1. Si(nPr)Cl3 adsorbed on hydroxylated α-Al2O3(0001), with 15.3 bridging OH per nm², coverage 0.73 per nm², intact: r²SCAN+rVV10 net Bader charge on the adsorbate 0.01 e, vacuum level shift on adsorption 0.19 eV